beta-Ga₂O₃, defect pair of a Ga vacancy and Zr on the Ga site, on the Ga site with 4 O neighbours at a mean 1.84 Å and the Ga site with 4 O neighbours at a mean 1.84 Å, net spin 2 μB at charge +2 and 1 μB at charge +1 by HSE06 hybrid DFT (remark: the same atoms are lower as another defect; one charge is never the lowest (negative U); the pair isn't bound at some charges) -> generalised configuration coordinate offset ΔQ between the +2 and +1 charge states 6.90 amu^½ Å, largest single-atom relaxation between charge states +2 and +1 0.68 Å
Al at the coincidence interface of Cu(111) with β-Si3N4(0001), one solute atom per 0.50 nm², matched at 9:1 surface cells, rotated by 0°, Si3N4 strained by -0.3% and -0.3% by r2SCAN meta-GGA (remark: not checked against measurements; an idealized interface, with no sites tried inside the Si3N4; the fracture surfaces are metastable; may not be fully relaxed; the conductor would break within itself first; holds only for this coverage, as the guest rebuilds the face; includes a transfer of charge that parted faces wouldn't have) -> ΔE_seg^s, bulk Cu substitutional site → Si₃N₄ fracture surface (negative if segregation is favored) -1.51 eV
a-In-Ga-O (cation ratio In:Ga = 2:1), O atom (bonded to 3 In and 1 Ga at 2.03 to 2.18 Å), defect-free, quenched sample 5 by HSE06 on r2SCAN geometries (remark: such values missed their lab check; a learned potential made the glass) -> ¹⁷O QCC (C_Q) -2.12 MHz
ferromagnetic Ni(100) slab with one Zn-for-Ni substitution 3.4 Å below the surface by BEEF-vdW on rescaled rev-vdW-DF2 geometries (remark: the same calculation in rev-vdW-DF2 missed its lab check on pure metals) -> Zn_Ni defect formation energy (μ_Zn from solid Zn, μ_Ni from ferromagnetic bulk Ni) -0.41 eV, E_segr from a like site at 5.2 Å depth to this site (negative if exothermic) 0.03 eV
an O vacancy with added N near the interface of amorphous HfO2 on monolayer MoS2, 1.1 Å into the amorphous HfO2 from interface 1 by r2SCAN+rVV10 (remark: one site in one model; a metastable level in HSE06; the defect moves or rebonds away from this site; the same calculation in HSE06 missed its lab check) -> E(+3/+2) − Ev, 1L-MoS₂ 0.17 eV
otherwise H-covered Ge(001)-2×1, reaction GeH2* → Ge* + H2(g) (elimination from an adsorbed fragment; the group's H leaves with one of its own H atoms) bridging neighbouring atoms of two dimers in one row (Ge and Ge), 2.56 nm² cell by transition-state theory on ωB97M-V//r2SCAN+rVV10 with a CCSD(T) cluster correction (remark: not checked against measurements) -> log10(k/s⁻¹) at 300 °C -1.2, log10(k/s⁻¹) at 400 °C 1.1, log10(k/s⁻¹) at 500 °C 2.7
the reaction SiH2Cl2* → SiH2Cl* + Cl* on Co/Si-terminated CoSi(100) precovered with 1.9 (Cp) per nm², 1.56 nm² cell by harmonic transition-state theory on r2SCAN+rVV10//rev-vdW-DF2 (remark: the same calculation in rev-vdW-DF2 missed its lab check on clean surfaces' barriers; the barrier may be too high, as the path starts above the reactants' lowest state; the slab's lower magnetic state isn't used) -> decadic logarithm of the forward rate coefficient in s⁻¹ at 200 °C 7.4, decadic logarithm of the forward rate coefficient in s⁻¹ at 300 °C 8.3, decadic logarithm of the forward rate coefficient in s⁻¹ at 400 °C 9.0, log10 of the reverse reaction rate per site in s⁻¹ at unit coverages and 300 °C 6.6, log10 of the reactive sticking probability at 300 °C, assuming no blocking by the layer 0.0
the gas-phase dissociative ionization e⁻ + CrO2(OEt)2 → CrO(OEt)2⁺ + O + 2 e⁻ by B2GP-PLYP-D3(BJ)//ωB97X-D3(BJ) (remark: not checked against measurements; the double hybrid and the other functionals disagree; spin-contaminated) -> thermochemical reaction threshold ΔE(0 K) 14.60 eV
β-ZrF4(100), ligand transfer F* + TiCl4 → Cl* + TiFCl3, which hands Cl to a top Zr atom (originally bonded to 6 F; already with 2 Cl in place of as many F), 1.54 nm² cell by rev-vdW-DF2//r2SCAN+rVV10 (remark: r2SCAN+rVV10 missed its lab check on barriers; a higher saddle may lie on the way; other bonds change too; the barrier may be largely the molecule's release from another site; the saddle may be that of another motion) -> E(TS) − E(adsorbed state) 0.39 eV, transition-state energy relative to the separated reactants -0.10 eV, ETS − E_intermediate for the reverse step 0.55 eV, overall activation barrier including product desorption (maximum energy increase from any state to a subsequent one) 0.86 eV
clean monoclinic ZrO₂(1̄11) slab, surface O atom (bonded to 3 Zr, and to Si of the adsorbate; 0.4 Å below the adsorbate-free surface's top heavy atom) beside intact adsorbed SiHCl3, coverage 0.75 per nm² by r2SCAN ΔSCF on r2SCAN+rVV10 geometries (remark: its lab check passed, but had no case like this; at best metastable, as a reacted form is lower) -> O 1s binding energy (referenced to the vacuum level of the adsorbate-free surface, calibrated to one measured line) 536.11 eV, O 1s relative binding energy (substrate line set to zero) 0.96 eV, initial-state contribution to the substrate-referenced oxygen 1s binding-energy shift 0.50 eV, final-state term of ΔEB(O 1s) relative to the substrate peak 0.46 eV
single Au adatom on 1.5%-biaxially-tensile-strained monolayer MoS₂ by r2SCAN+rVV10 -> dTS(ad–S), shortest, lowest-barrier hop 2.59 Å, hTS of the easiest hop (zero at the clean surface's outermost atom) 1.99 Å, net atomic charge from Bader analysis at the saddle of the easiest hop 0.03 e, magnitude of the adatom's Hirshfeld magnetic moment (spin only) at the easiest hop's transition state 0.53 μB
α-cristobalite SiO2(101) with 4.9 single silanols per nm², band of the torsion of OH bonded to Si (one mode per cell) at the reacting site before the step O-HfBr3* + NH3 → O-HfBr2(NH2)* + HBr (earlier: HfBr4 binds at O-H and loses Br as HBr), 1.6 nm² cell by rev-vdW-DF2 (remark: not checked against measurements) -> IR intensity per cell with the field normal to the surface 0.6 km/mol
VN (space group P6̄m2, hexagonal), Ni on the vanadium site by r2SCAN meta-GGA (remark: not checked against measurements) -> dissolution energy of Ni with elemental bulk Ni and V as reference states 4.14 eV
Rh(Me-amd)(CO)·H₂S reactant complex preceding gas-phase oxidative addition to give RhH(Me-amd)(SH)(CO), singlet; Me-amd: N,N'-dimethylacetamidinate by ωB97M-V//ωB97X-D3(BJ) (remark: not checked against measurements) -> ΔH(298 K) relative to separated reactants -118.3 kJ mol⁻¹
clean Rh(100) surface after uptake of 20.9 Cl atoms/nm², removal of one surface atom as RhCl3(g), 1.15 nm² cell by r2SCAN+rVV10 (remark: not checked against measurements; a rebuilt layer, which a real surface needn't reach; an upper bound; r2SCAN+rVV10's magnetism here may be an artefact) -> energy of removal at the most favourable site found, using surface ligands where any are needed 4.13 eV
wurtzite GaN (space group P6₃mc, hexagonal), defect pair of Ca on the Ga site and B on the Ga site, net spin 1 μB at charge 0 and 0 μB at charge -1 by DD-r2SCAN + one-dimensional multiphonon theory with HSE06 coupling (remark: from an extrapolated curve; near or past the s-wave limit, so it only shows fast capture; such values missed their lab check badly, and real capture can be far faster) -> direct multiphonon-emission cross section for valence-band hole capture at room temperature, q = -1 1.2e-14 cm²
polar Pca2₁ phase of HfO₂ with 3.12 cat.% Ba and 3.12 cat.% Mo, stress-free, one quasi-random Hf30BaMoO64 cell, lowest unconstrained path found for polarization reversal in 32 formula units by r2SCAN+rVV10 (remark: not checked against measurements) -> energy barrier for polarization reversal 37.8 meV per formula unit
a free-standing (011) film of 8 cation layers cut from non-polar orthorhombic (Pbcn) HfO2, indexed on a 4.9 × 5.7 × 5.2 Å cell, with 3 H2O taken up on each face per 38 Å² cell by LDA on r2SCAN+rVV10 geometries (remark: not checked against measurements) -> relative energy (references: bulk monoclinic P21/c and free H₂O, 0 K) 38.6 meV per cation, ΔE_bulk of the parent phase relative to the m-phase (P21/c) 184.9 meV per cation
hydroxylated wurtzite ZnO(0001), with 5.6 bridging OH per nm², ordered monolayer of the aminosilane C8H21NSi (O-H* + R-SiMe2(NMe2) → O-SiMe2R* + HNMe2, R = butyl), 2.22 molecules per nm², 2 per cell by r2SCAN+rVV10 on rev-vdW-DF2 geometries (remark: this kind of calculation missed its lab check; the polar slab has an unscreened field; such changes were mostly too negative) -> work function change upon coating (vacuum level shift, no band bending) 0.72 eV
NbN (space group Fm3̄m, cubic), under a constant hydrostatic pressure of 8 GPa, in tension along [111], other stresses relaxed, stress and strain counted from the hydrostatic state by r2SCAN meta-GGA (remark: in r2SCAN the structure is unstable, or nearly so, even before it's strained) -> separation of the niobium–nitrogen neighbours most extended by the load at 0% applied tensile strain 2.188 Å, separation of the niobium–nitrogen neighbours most extended by the load at 1% applied tensile strain 2.190 Å, separation of the niobium–nitrogen neighbours most extended by the load at 2.5% applied tensile strain 2.192 Å, separation of the niobium–nitrogen neighbours most extended by the load at 5% applied tensile strain 2.198 Å, separation of the niobium–nitrogen neighbours most extended by the load at 7.5% applied tensile strain 2.204 Å, separation of the niobium–nitrogen neighbours most extended by the load at 10% applied tensile strain 2.211 Å
the reaction Al(C2H5)3(g) + 1/3 [CuI]3(g) → Cu(s) + Al(C2H5)2I(g) + 1/2 C2H4(g) + 1/2 C2H6(g) by r2SCAN+rVV10//rev-vdW-DF2 (remark: this method missed its lab check, putting depositions too far uphill) -> reaction free energy ΔG(T = 200 °C, pi = 1 bar for each gas) -1.41 eV, reaction free energy ΔG(T = 300 °C, pi = 1 bar for each gas) -1.48 eV, reaction free energy ΔG(T = 400 °C, pi = 1 bar for each gas) -1.54 eV
aqueous-phase rupture of the Sn–O linkage in Sn(OH)₃-OSn(OH)₃, a cluster mimicking SnO₂, by a pair of HF molecules, 3 further explicit waters, etchant at 1 mol/L, its parts already together, a path on which the metal first binds the new group by LC-ωPBE-D3(BJ)/SMD//B3LYP-D4 (remark: this method missed its lab check; includes the metal's uptake of water; the metal may hold too few waters; forms with a further bridge, which can be much lower, were left out) -> ΔG(separated reactants → TS2) for Sn–F bond formation with transfer of H at 25 °C -97.3 kJ mol⁻¹
a-In-Zn-O (cation ratio In:Zn = 1:2), O atom (bonded to 2 In and 2 Zn; 3.29 Å from the defect) at an O vacancy holding two H (charge +2; as one H on metal and a hydroxyl; the missing O was bonded to 1 In and 3 Zn; nearest metals Zn at 1.9 Å, Zn at 2.0 Å, In at 2.2 Å, Zn at 2.2 Å and Zn at 2.8 Å) by r2SCAN meta-GGA (remark: such values missed their lab check; a learned potential made the glass) -> ¹⁷O QCC (C_Q) 3.05 MHz, EFG asymmetry parameter η 0.29
anatase TiO2 (space group I41/amd), Co on Ti's site, net spin 4 μB at charge -1 and 3 μB at charge -2 by HISS (remark: such barriers missed their lab check, and real ones can be far lower) -> classical thermal barrier for electron capture from the 1D configuration-coordinate model, starting charge state -1 0.20 eV, Marcus barrier for conduction-band electron capture by the -1 charge state 0.16 eV
amorphous In-Ga oxide (In:Ga = 1:2), O atom (bonded to 2 In and 1 Ga; 3.94 Å from the defect) at interstitial H (charge -1; as H on metal; nearest metals In at 1.9 Å, In at 2.0 Å, Ga at 3.2 Å, Ga at 3.2 Å and In at 3.5 Å) by r2SCAN meta-GGA (remark: not checked against measurements; a learned potential made the glass; usually not the lowest form at this charge; includes a lasting rearrangement of the glass; without the cell's charged background, about 0.2 eV higher per unit of positive charge; with the core hole its sign may differ) -> initial-state O 1s binding energy relative to the average for oxygen in the defect-free film -0.08 eV, initial-state ΔBE(O 1s) vs. the same atom without the defect 0.01 eV
the reactant complex of the gas-phase ligand exchange Sn(CH3)3Cl + Al(CH3)3 → Sn(CH3)4 + Al(CH3)2Cl, singlet by r2SCAN-D4//ωB97X-D3(BJ) (remark: not checked against measurements) -> ΔH(298 K) relative to separated reactants -48.8 kJ mol⁻¹
reaction Cu(acac)2* → Cu(acac)* + acac* on Al/Cu-terminated η2-CuAl(001) (axes b < c < a), acac: acetylacetonate by harmonic transition-state theory on rev-vdW-DF2 (remark: this method missed its lab check on barriers; it probably has a faster way to split) -> decadic logarithm of the forward rate coefficient in s⁻¹ at 200 °C 9.5, decadic logarithm of the forward rate coefficient in s⁻¹ at 300 °C 10.1, decadic logarithm of the forward rate coefficient in s⁻¹ at 400 °C 10.6, log10 of the reverse reaction rate per site in s⁻¹ at unit coverages and 300 °C 2.1, log10 of the reactive sticking probability at 300 °C 0.0
Zr(MeCp)(CH3) adsorbed on Si-terminated ZrSi2(021) (axes c < a < b) by rev-vdW-DF2 -> net adsorbate charge (Bader partitioning of the electron density) 0.52 e, work function change upon adsorption at one adsorbate per 0.92 nm² -0.90 eV, highest adsorbate normal-mode frequency (harmonic approximation) 3143 cm⁻¹
SiF₃-OSi(CH₃)₃ cluster (model of a silylated oxide or low-k film) undergoing Si-O bond scission by water in aqueous solution, 3 further explicit waters, in pure water, associative path by PBE0-D3(BJ)/SMD//B3LYP-D4 (remark: this method missed its lab check) -> Gibbs energy change ΔG for forming the prereaction complex from the separated reactants at 25 °C 30.5 kJ mol⁻¹, ΔG(INT1, adduct) at 25 °C relative to separated reactants 22.5 kJ mol⁻¹, G_rel of intermediate 2 (adduct, 25 °C, reference: reactants at infinite separation) 21.7 kJ mol⁻¹, ΔG(INT3, adduct) vs. separated reactants at 25 °C 27.6 kJ mol⁻¹, fourth transition-state free energy with respect to infinitely separated reactants (silicon–oxygen bond cleavage, 25 °C) 45.0 kJ mol⁻¹
surface reaction cyclo[C(CH₂CH₃)(SiH₂)CHCHCHCH](ads) → EtCp(ads) + SiH₂(ads) on CoSi₂(110) with mixed Co/Si termination by rev-vdW-DF2 (remark: this method missed its lab check) -> barrier height from the adsorbed reactant to the transition state 0.73 eV
MgF₂ surface with (110) orientation, ligand transfer F* + Sn(acac)2 → acac* + SnF(acac), which hands acac to a top Mg atom (originally bonded to 5 F), 1.58 nm² cell by r2SCAN+rVV10 (remark: not checked against measurements) -> energy of the most stable bound state found, relative to the separated reactants -2.87 eV, E(separated products) − E(most strongly bound state found) 2.29 eV
rock salt MgO, defect pair of N on the O site and Li on the Mg site, charge -1, spin 1/2, about C4v symmetry, nucleus: Li with 5 O at 2.04 to 2.17 Å and 1 N at 2.23 Å, part of the defect, 2.23 Å from the atom with the most spin by PBEsol on HSE06 geometries -> ⁷Li Fermi contact coupling A_iso 5.67 MHz, axial component b of the ⁷Li hyperfine tensor (A∥ = A_iso + 2b) 3.23 MHz, ⁷Li quadrupolar coupling constant CQ 0.00 MHz, N↑ − N↓ in the atom's Voronoi cell 0.032 electrons